crystal	symmetry	system	method	remark	result
aluminium nitride (AlN)	P63mc	(01-12) facet, 18.3 Å WZ slab, stepped termination (2D cell 6.21 Å, 7.96 Å, 67°), N site 0.27 Å inward of one face's outermost atom	r²SCAN	may depend on the slab's thickness	q_Bader -2.31 e; d_min(N-Al) 1.754 angstrom
indium zinc oxide (amorphous, 1 In per 5 Zn)	-	O atom (bonded to 2 In and 2 Zn; 3.16 Å from the defect) at an O vacancy (charge 0; the missing O was bonded to 3 In; nearest metals In at 1.8 Å, In at 1.9 Å, In at 2.3 Å, Zn at 3.1 Å and Zn at 3.2 Å)	r²SCAN	such values missed their lab check; a learned potential made the glass	¹⁷O quadrupole coupling constant (C_Q) -2.63 MHz; electric field gradient asymmetry parameter 0.62
H-transfer step from adsorbed BHF2 to the W(110) surface, BHF2* → BF2* + H*	-	-	harmonic transition-state theory on r2SCAN+rVV10//rev-vdW-DF2	the same calculation in rev-vdW-DF2 missed its lab check on barriers	log10 k_fwd (s⁻¹) at 200 °C 11.5; log10 k_fwd (s⁻¹) at 300 °C 11.9; log10 k_fwd (s⁻¹) at 400 °C 12.2; base-10 logarithm of the per-site reverse rate constant in s⁻¹ at 300 °C and unit coverages 10.7; log10 of the reactive sticking probability at 300 °C 0.0
SiH3(NiPr2) on mono-H-terminated Ge(100)-(2×1), both dimer atoms carrying one H each	-	not dissociated, surface concentration 0.78E14 cm-2	r2SCAN+rVV10	-	shortest adsorbate-surface Si(ads)···H(surf) contact (non-bonded) 2.75 angstrom
pseudomorphic Si0.75Ge0.25(001)-2×1 on the Si lattice (−1.0% strain), with co-adsorbed H on sites surrounding the reaction site	-	reaction Si2H6(g) → SiH3* + SiH3* (dissociative adsorption; SiH3 goes to the Si atom and SiH3 to the Ge atom) at the two atoms of one dimer (bare Si and bare Ge), surface supercell of 2.36 nm²	ωB97M-V//r2SCAN+rVV10	r2SCAN+rVV10 missed its lab check on barriers; one random arrangement of the alloy	barrier height referenced to the adsorbed state 0.87 eV; apparent activation energy (TS relative to the separated reactants) 0.26 eV; ΔE‡_rev 2.80 eV; overall barrier height, largest energy difference between any state and a later, higher one 0.87 eV
the aqueous cleavage of the Si-N bond of SiH2(NH2)-NHSiH3 (a cluster model of hydrogen-rich nitride or polysilazane) by acid hydrolysis with H3O⁺	-	3 further explicit waters, etchant at 1 mol/L, associative path	ωB97M-V/C-PCM//B3LYP-D4	this method missed its lab check; probably overstates the barrier, as another protonated group would leave first; rough, as its top isn't a saddle; ωB97M-V's Si-N barriers are far below those from measured etch rates	maximum Gibbs energy rise from the reactants or any minimum to a later transition state at 25 °C 25.5 kJ/mol; base-10 logarithm of the per-bond Eyring rate in s⁻¹ at 25 °C and an etchant concentration of 1 mol L⁻¹ 8.3
the Σ3 (11 11 -1)/(115)[1-10] asymmetric tilt grain boundary in fcc Al	-	-	PBEsol	not checked against measurements	work of separation into two free surfaces 1.99 J m-2
reaction Ti(N(CH3)2)3Cp(g) + 2 [AlCl3]2(g) + 13/2 H2(g) → Al3Ti(s) + AlHCl2(g) + 3 CH3NCH2(g) + 5/2 C2H4(g) + 10 HCl(g)	-	-	CCSD(T) with measured sublimation enthalpies and rev-vdW-DF2's formation energy of the solid	-	reaction enthalpy ΔH at T = 298 K 17.30 eV
amorphous Ta2O5 with 4.7×10¹⁴ OH/cm²	-	HfCl4 adsorbed on a full inhibitor layer of butylphosphonic acid (bound by BuPO3H2 + OH* → PC4H10O3* + H2O; 4.7 per nm²), supercell area of 1.27 nm²	r2SCAN+rVV10	one patch of a glass that a learned potential made; the slab has a lower form	minimum interatomic distance between Hf of the adsorbed molecule and H of the inhibitor layer 3.04 angstrom; vertical position of the precursor's Hf atom relative to the topmost non-hydrogen atom of the unperturbed layer, positive above 0.9 angstrom; q_Bader of the adsorbed molecule 0.01 e
H-terminated Si(100)-(2×1) (one H per dimer atom)	-	etch step (*Si)2(*SiH)SiBr + HBr(g) → (*Si)2SiBr2 + *SiH2 (HBr breaking the Si-Si dimer bond), in-plane cell area of 1.18 nm²	RPBE//r2SCAN+rVV10	not checked against measurements	energy of reaction (infinitely separated reactants to product) 0.27 eV
bare Mo(110)	-	ordered monolayer of the amine C4H11N (R-NH2 → RNH2*, R = butyl), 3.58 molecules per nm², 1 per cell	optB88-vdW on rev-vdW-DF2 geometries	this kind of calculation missed its lab check; such changes were mostly too negative; noisy by about 0.05 eV	work function shift relative to the uncoated surface -2.36 eV
fcc Ir Σ11[1-10](113) STGB	-	-	LAK + Landauer transport	the same calculation in r2SCAN missed its lab check	specific resistance 0.300 fΩ m²; average probability of electron reflection 37.6 %; Landauer conductance per unit cross-sectional area 1.252 ×10¹⁵ S/m²
the reaction COOH* → CO* + OH* on Si-terminated MnP-type RhSi(011) (axes b < a < c)	-	-	harmonic transition-state theory on optB88-vdW//rev-vdW-DF2	the same calculation in rev-vdW-DF2 missed its lab check on barriers; the saddle is mainly another motion than the bond's breaking	log10 k_fwd (s⁻¹) at 200 °C 4.7; log10 k_fwd (s⁻¹) at 300 °C 6.3; log10 k_fwd (s⁻¹) at 400 °C 7.3; base-10 logarithm of the per-site reverse rate constant in s⁻¹ at 300 °C and unit coverages -4.2
clean TiO2 anatase (101)	-	ordered monolayer of the alcohol C4H10O (R-OH → RO* + H*, R = butyl, H* on a surface anion), surface density 3.45 molecules per nm², 2 in each cell	r2SCAN+rVV10 on rev-vdW-DF2 geometries	not checked against measurements; protons moved, so the layer isn't quite the equation's product	grafting energy per molecule from the vapour onto the ungrafted surface (favourable when negative) -1.34 eV
TiO2 (rutile)	-	C2/c structure, (111) layer retaining 25% of its full misfit strain on WO2	DD-PBE0 on r2SCAN+rVV10 geometries	not checked against measurements	calculated band gap 3.1 eV
quartz (silicon dioxide)	P3221	germanium replacing silicon, charge -1, spin 1/2, about C1 symmetry, nucleus: O with 2 Si at 1.61 Å, 3.43 Å from the atom with the most spin	HSE06	a lower, rearranged state exists	¹⁷O A-tensor eigenvalue of smallest magnitude -8.93 MHz; intermediate-magnitude principal value of the ¹⁷O hyperfine tensor -8.95 MHz; ¹⁷O HFC principal value A_ii (greatest in magnitude) -11.8 MHz; core contribution to the ¹⁷O Fermi contact term 0.42 MHz
an O vacancy holding two H in amorphous In-Zn oxide (In:Zn = 5:1)	-	Fermi level at the conduction band minimum, against ½O2 and ½H2	r²SCAN	a learned potential made the glass; not checked against measurements	standard deviation of the formation energy over sites, charge state +2 0.37 eV; standard deviation of the formation energy over sites, charge state 0 0.46 eV
Au(CO)⁺ formation from gas-phase AuCl(CO) (e⁻ + AuCl(CO) → Au(CO)⁺ + Cl + 2e⁻)	-	-	PBE0-D3(BJ)//ωB97X-D3(BJ)	not checked against measurements	thermochemical threshold E_th(0 K) 12.24 eV
amorphous phase of In-Ga-Zn-O with 5:1:3 cation stoichiometry	-	O atom (neighbours In at 2.04 Å (which has 5 O), In at 2.04 Å (5 O), In at 2.13 Å (6 O); 2.35 Å from the defect) at an O vacancy (charge +2; the missing O was bonded to 3 In and 1 Zn; nearest metals In at 2.3 Å, In at 2.7 Å, Zn at 2.7 Å, In at 2.8 Å and In at 3.4 Å)	HSE06 on r2SCAN geometries	such values missed their lab check; a learned potential made the glass; includes a lasting rearrangement of the glass	¹⁷O quadrupole coupling constant (C_Q) 5.95 MHz; electric field gradient asymmetry parameter 0.16
amorphous InGaZnO4 of low density (4.75 g/cm³)	-	O atom (neighbours Ga at 1.91 Å (which has 4 O), Zn at 2.02 Å (4 O), In at 2.18 Å (4 O), In at 2.21 Å (5 O); 3.13 Å from the defect) at an O vacancy holding one H (charge 0; as H on metal; the missing O was bonded to 1 In, 1 Ga and 1 Zn; nearest metals In at 1.7 Å, Zn at 2.2 Å, Zn at 3.2 Å, In at 3.4 Å and Ga at 3.4 Å)	r²SCAN	a learned potential made the glass; this form is never the stable one in HSE06	s contribution to the local spin moment in the PAW sphere 0.007 electrons; p component of the local spin magnetization in the PAW sphere 0.055 electrons
reaction Ru(acac)3* → Ru(CH3C(O)CHC(CH2)O)(acac)2* + H* on Ru(0001) precovered with 3.8 NH per nm²	-	1.59 nm² cell, acac: acetylacetonate	RPBE//rev-vdW-DF2	any barrier to entering the layer is left out	E_a,app (from the gas-phase reactant) 2.37 eV
free-standing HfO2 slab (parent phase: antipolar orthorhombic Pbca, orientation: (210), cation layers: 12)	-	indexing cell: 10.0 × 5.2 × 5.0 Å, adsorbates: none	r2SCAN on r2SCAN+rVV10 geometries	not checked against measurements	surface energy σ (mean of both faces) 1.8 J m-2; excess energy over the monoclinic bulk crystal (space group P21/c) 385.8 meV per cation; E_rel of the parent crystal (reference: bulk monoclinic P21/c) 44.1 meV per cation; vacuum-level difference ΔE_vac between the two sides (absolute value) 0.00 eV
W(NtBu)2(NMe2)2 adsorbed on a free sheet of graphene	-	not dissociated, surface concentration 0.77E14 cm-2	r2SCAN+rVV10	-	slab deformation energy 0.00 eV; adsorbate preparation energy 0.02 eV; interaction energy between the deformed adsorbate and the deformed surface -0.80 eV; dispersion component of the adsorption energy from the nonlocal correlation functional -0.62 eV
gaseous InMe(acac)	-	name: (acetylacetonato)(methyl)indium	PBE0-D3(BJ)//ωB97X-D3(BJ)	not checked against measurements	vertical ionization energy 6.85 eV; adiabatic ionization energy (AIE) 5.76 eV; vertical electron affinity (VEA) 0.84 eV; adiabatic EA 1.45 eV; anion vertical electron detachment energy (VEDE) 2.03 eV